| compound | case | method | remark | a_iso(³⁵Cl) [MHz] | axial part b of the chlorine-35 hyperfine interaction (where A∥ = a + 2b) [MHz] |
|---|---|---|---|---|---|
| corundum (alumina) | chlorine-fluorine pair (ClO–FO), charge -1, spin 1/2, about C1 symmetry, nucleus: Cl with 4 Al at 2.20 to 2.43 Å and 1 F at 2.37 Å, part of the defect, 2.43 Å from the atom with the most spin | PBEsol on HSE06 geometries | this charge is never the stable one; the isotropic part lacks core polarization; in a test radical the isotropic part was over 25% off the all-electron value | 18.8 | 1.47 |